rhombohedral magnesium gallium oxide (Mg3Ga2O6) (space group R3m), neutral Mg vacancy (V_Mg) (site 1 of 3), periodic cell with 33 atoms
functional: HLE17
total spin moment per cell: 2 μ_B
highest spin moment of any atom: 0.621 μ_B

scheelite GeO4Zr, B substituting for Ge (B_Ge), 1/8 substitution
functional: r²SCAN+rVV10
total spin moment per cell: 1 μ_B
highest spin moment of any atom: 0.178 μ_B

rhombohedral barium nickel oxide (Ba3NiO4) (space group R-3c), Re substituting for Ni (Re_Ni), 1/4 substitution
functional: PBEsol+U
total spin moment per cell: 7 μ_B
highest spin moment of any atom: 1.525 μ_B

trigonal barium lead sulfide (BaPb2S3) (space group P-3m1), neutral Pb-on-S antisite defect (Pb_S) (next to 6 Pb), periodic cell with 24 atoms
functional: r2SCAN meta-GGA
total spin moment per cell: 2 μ_B

monoclinic lanthanum scandium oxide (LaScO3) (space group P21/m), neutral La vacancy (V_La), periodic cell with 30 atoms
functional: r2SCAN meta-GGA
total spin moment per cell: 3 μ_B
highest spin moment of any atom: 0.739 μ_B

scheelite-type LuVO4 (space group I41/a), Ti substituting for Lu, 1 in 4
functional: WC
total spin moment per cell: 0.962 μ_B
highest spin moment of any atom: 0.689 μ_B

SnSi6 (space group C2/m), neutral Sn vacancy, 42-atom cell
functional: optB88-vdW
remark: doubtful: the moment doesn't fit the electron count, so bands are partly filled on this k-mesh
total spin moment per cell: 1.34 μ_B
highest spin moment of any atom: 0.147 μ_B

tetragonal Ba3O5Si (space group I4/mcm), Mo substituting for Si (Mo_Si), 1/4 substitution
functional: r2SCAN meta-GGA
total spin moment per cell: 2 μ_B

trigonal H6LiNaSi (space group P312), neutral Na-on-Si antisite defect (Na_Si), periodic cell with 72 atoms
functional: TASK
remark: doubtful: the moment doesn't fit the electron count, so bands are partly filled on this k-mesh
total spin moment per cell: 0.555 μ_B
highest spin moment of any atom: 0.021 μ_B

orthorhombic bismuth cobalt oxide (BiCoO3) (space group Pnma), neutral O vacancy (V_O) (2-fold site), periodic cell with 40 atoms
functional: HSE06 hybrid DFT
total spin moment per cell: 6 μ_B
highest spin moment of any atom: 2.515 μ_B

pyrite N2Pt, W substituting for Pt (W_Pt), 1/8 substitution
functional: r²SCAN-L
total spin moment per cell: 2.061 μ_B
highest spin moment of any atom: 1.543 μ_B

delafossite CuGaO2, Ru substituting for Ga (Ru_Ga), with 25% ruthenium
functional: r2SCAN meta-GGA
total spin moment per cell: 1 μ_B
highest spin moment of any atom: 0.838 μ_B